Simulation summary

## orthorhombic GeNi, (010) surface, 8.7 Å thin film
r²SCAN results
vacuum work function: 4.74 eV

## Si2Ta, (001) thin film, ≈8-Å-thick layer
rVV10 results
vacuum work function: 4.24 eV

## BiSbSe3, Ti substituting for Bi in a sheet, on 1 of 4 sublattice sites
GGA-PBE results
remark: doubtful
vacuum work function: 4.35 eV

## Pb, (001) thin film, around 7 angstroms thick, outermost lead swapped out for bismuth
GGA-PBEsol results
vacuum work function: 4.50 eV

## trigonal Te, (10-11) surface, 12.6 Å thin film
HSE03 results
remark: doubtful: the cells may differ in a second way, such as a distortion that only some of them made, so their differences needn't come from the stated change
vacuum work function: 4.84 eV
experiment: Te (P3121): work function = 4.73 eV (thermal work function)

## LaCu2Si2 (space group I4/mmm), (100) surface, 4.1 Å film
GGA-PBEsol results
vacuum work function: 3.80 eV

## FeSb2 (space group Pnnm), (001) surface, 7.8 Å film
GGA-PBE results
remark: doubtful
vacuum work function: 4.29 eV

## rhombohedral N2Zr3 (space group #167), (0001) surface, 5.2 Å thin film
GGA-PBE results
vacuum work function: 4.03 eV